DFT results

- Rh(111) with a terrace F coverage of 4.0 nm⁻², etch step *RhF + *F → RhF2(g) (the Rh is an adatom, and takes F from the terrace), 0.99 nm² slab cell: r²SCAN+rVV10 (remark: its electronic state is in doubt; r2SCAN+rVV10's magnetism here may be an artefact; the saddle may be that of another motion) zero-point correction to the activation barrier 0.00 eV
- amorphous In-Ga-Zn-O (In:Ga:Zn = 1:1:2), O atom (bonded to 1 In and 2 Zn; 3.42 Å from the defect) at interstitial H (charge +1; as a hydroxyl; nearest metals Zn at 2.5 Å, Zn at 2.6 Å, In at 2.7 Å, In at 2.8 Å and Ga at 2.9 Å): r2SCAN meta-GGA (remark: such values missed their lab check; a learned potential made the glass; includes a lasting rearrangement of the glass) quadrupole coupling C_Q of ¹⁷O -2.33 MHz, field-gradient asymmetry η 0.65
- ferroelectric orthorhombic hafnium dioxide, O-site N, Wyckoff site 4a, neighbours Hf: 3, O: 1, mean distance 2.21 Å, each chemical potential equal to the energy per atom of the pure element: r²SCAN with HSE06 band edges (remark: not checked against measurements) formation energy with Fermi level in mid gap 4.57 eV, most stable charge with Fermi level in mid gap -1 e
- Al3 Os2 [I4/mmm], complex of one Os atom on an Al site and one Al vacancy: PBEsol + transition-state theory with r²SCAN vibrations (remark: the same calculation in r2SCAN missed its lab check on diffusion in compounds; its lowest form is Os vacancy plus 2 × Os on Al's site; a lower path may exist; uses lower magnetic states in which it wasn't relaxed) log10 of the defect's own diffusion coefficient in cm²/s at 300 °C (along c) -27.2
- TaAs (tantalum arsenide) [I4_1md], freestanding [110]-oriented nanowire, 0.8 nm in diameter,, modeled as a periodic Ta7As7 cell of 14 atoms: r2SCAN meta-GGA share of the bulk's bonds lost in the ideal cut (bonds of up to 3.13 Å) 29 %, share of undercoordinated atoms in the ideal cut 86 %
- the aqueous oxidation of the Si-Si bond of SiH2(OH)-Si(GeH3)3 (a cluster model of SiGe) by H2O2, 3 further explicit waters, etchant at 1 mol/L, a second alternative to the lowest path found, multistep oxidation: LC-ωPBE-D3(BJ)/SMD//B3LYP-D4 (remark: this method missed its lab check) Gibbs energy barrier at 25 °C (largest rise from the reactants or any minimum reached first) 119.1 kJ/mol
- bare (111)-oriented iridium surface, Cl atom (in Cl2In; bonded to In) of reacted InCl3 (split into Cl2In (on Ir) and Cl (on Ir)), adsorbed at a surface density of 0.98 × 10¹⁴ per cm²: r²SCAN ΔSCF on r²SCAN+rVV10 geometries (remark: not checked against measurements; other products may be lower) initial-state part of the Cl 2p3/2 shift (relative to Cl bonded to In in gaseous InCl3, after adding the adsorbate-free surface's work function) -0.49 eV
- Ge-doped polar orthorhombic Hf0.5Zr0.5O2 (Pca2₁) with Ge on 6.25% of cation sites, (001) film, -2% biaxial strain, Hf15Zr15Ge2O64 SQS cell, homogeneous polarization switching with polar and spacer layers interchanged: HSE06 on r²SCAN+rVV10 geometries theoretical band gap (at the transition state) 5.67 eV